{"compound": "H-free amorphous silicon oxycarbide with 9 at.% C (Si42C10O64 model)", "system": "one Xe atom, at one cell's bottleneck, in a ring of 12 Si, 1 C and 11 O atoms, centred 2.75 Å from the nearest atom of the undisturbed glass, closest contact Xe to O 2.95 Å, at the transition state", "method": "r²SCAN+rVV10", "remark": "the glass is a bond-switching model; the top is approximate, as no saddle converged", "harmonic wavenumber of the guest with the glass held still (highest mode) [cm-1]": 110, "harmonic wavenumber of the guest with the glass held still (2nd highest mode) [cm-1]": 60}
{"compound": "gas-phase reaction Ir(allyl)(chd) → Ir(chd) + allyl", "system": "chd: 1,3-cyclohexadiene", "method": "PBE0-D3(BJ)", "shortest Ir-C distance to the leaving ligand in the reactant [Å]": 2.140, "longest Ir-C distance to the leaving ligand in the reactant [Å]": 2.175, "total Wiberg-Mayer bond order to the leaving ligand": 1.24, "Bader charge on the leaving ligand in the reactant [e]": -0.26, "electronic dissociation energy to unrelaxed fragments [kJ/mol]": 487}
{"compound": "alpha-Al2O3", "system": "C_Al–H_i complex, charge +1, spin 1/2, about C1 symmetry, nucleus: H with 1 O at 0.98 Å, part of the defect, 2.16 Å from the atom with the most spin", "method": "PBEsol on HSE06 geometries", "remark": "this charge is never the stable one", "isotropic ¹H hyperfine coupling a [MHz]": 0.56, "axial ¹H hyperfine coupling b (A∥ = a + 2b) [MHz]": 3.83, "net spin on the atom (in its Voronoi cell) [electrons]": 0.009}
{"compound": "wurtzite GaN", "system": "V_Ga–V_N complex, charge +3, spin 3/2, about Cs symmetry, nucleus: Ga with 4 N at 1.93 to 1.94 Å, 1.94 Å from the atom with the most spin, mean of 2 alike, the higher in isotropic coupling's size of 2 such", "method": "PBEsol on HSE06 geometries", "remark": "a state with opposed spins is lower; the ground state is unsure; the isotropic part lacks core polarization", "isotropic ⁶⁹Ga hyperfine coupling a [MHz]": -30.9, "axial ⁶⁹Ga hyperfine coupling b (A∥ = a + 2b) [MHz]": -0.76}
{"compound": "elementary step Ta(NH2)F3(ad) → TaF3(ad) + NH2(ad) on ε-TaN(10-11) terminated by N atoms", "method": "optB88-vdW//rev-vdW-DF2", "remark": "this method puts whole depositions too far uphill", "reaction energy (each species adsorbed separately) [eV]": -0.28}
{"compound": "amorphous InGaZnO4", "system": "O atom (bonded to 2 In and 1 Ga; 2.43 Å from the defect) at interstitial H (charge -1; as a hydroxyl; nearest metals Ga at 2.5 Å, In at 2.6 Å, Zn at 2.8 Å, Zn at 2.9 Å and In at 3.1 Å)", "method": "r²SCAN", "remark": "not checked against measurements; a learned potential made the glass; it may ionize in a larger cell; metals trap two of the electrons, and in HSE06 such forms are almost never as stable as charge +1; without the cell's charged background, about 0.2 eV higher per unit of positive charge; with the core hole its sign may differ", "initial-state O 1s binding-energy shift (relative to its element's mean in the defect-free film) [eV]": -0.09, "initial-state O 1s binding-energy shift (relative to the same atom without the defect) [eV]": 0.04}
{"compound": "wurtzite AlN containing 16.7 at.% scandium relative to total cations", "system": "(0001) film at +2% biaxial strain, one quasi-random Al40Sc8N48 cell, single domain", "method": "LDA", "remark": "not checked against measurements", "piezoelectric constant e33 [C/m²]": 2.85, "piezoelectric constant e31 [C/m²]": -0.69, "piezoelectric constant e15 [C/m²]": -0.19, "piezoelectric constant e31,f of a clamped film [C/m²]": -2.42}
{"compound": "a-Ga2O3", "system": "Ga atom (bonded to 4 O; 3.28 Å from the defect) at interstitial H (charge +1; as a hydroxyl; nearest metals Ga at 2.4 Å, Ga at 2.5 Å, Ga at 2.8 Å, Ga at 3.3 Å and Ga at 3.3 Å)", "method": "LAK on r²SCAN geometries", "remark": "such values missed their lab check; a learned potential made the glass; includes a lasting rearrangement of the glass; the sign means little, as η is near 1", "quadrupole coupling C_Q of ⁷¹Ga [MHz]": 27.9}
{"compound": "a free-standing (100) film of 5 cation layers cut from tetragonal (P42/nmc) ZrO2", "system": "indexed on a 3.6 × 3.6 × 5.2 Å cell, bare", "method": "r²SCAN+rVV10", "remark": "not checked against measurements", "surface energy (mean of both faces) [J/m2]": 1.85, "energy relative to the bulk monoclinic (P21/c) phase [meV per cation]": 924.5, "energy of the crystal that it was cut from relative to the bulk monoclinic (P21/c) phase [meV per cation]": 60.9, "magnitude of the difference between its faces' vacuum levels [eV]": 0.00}
{"compound": "N on O's site in amorphous In-Ga-Zn oxide (In:Ga:Zn = 1:4:1)", "method": "r²SCAN", "remark": "a learned potential made the glass; not checked against measurements, and a related check on crystals missed; a single hole may be bound too weakly", "standard deviation over sites of the effective correlation energy U [eV]": 0.55}
{"compound": "4H-SiC", "system": "B_C–B_C complex, 4H polytype, charge +1, spin 1/2, on the quasi-cubic site of C and the quasi-cubic site of C, about C1 symmetry", "method": "PBEsol on HSE06 geometries", "remark": "probably depends on the cell's size", "net spin on all the B atoms [electrons]": 0.17, "net spin on all the C atoms [electrons]": 0.69, "net spin on all the Si atoms [electrons]": 0.14}
{"compound": "the gas-phase ion-pair formation e⁻ + C2H3Cl → CH2CCl⁺ + H⁻ + e⁻", "system": "parent molecule: chloroethylene", "method": "ωB97M-V//ωB97X-D3(BJ)", "remark": "not checked against measurements", "thermochemical threshold energy at 0 K [eV]": 11.88}